First-principles data

r2SCAN+rVV10 gives the band of the twist of CH2 bonded to two C (the higher in wavenumber of 2 such; one mode per cell) at the reacting site after the step O-H* + Ir(MeCp)(chd) → O-Ir(chd)* + MeCpH (chd = 1,3-cyclohexadiene) on (101) surface of α-cristobalite SiO₂ with 4.9 Q³ silanols/nm² (1.6 nm² supercell) (remark: the product may have lower forms) a relative weight of the specified vibration in the band of 75 %.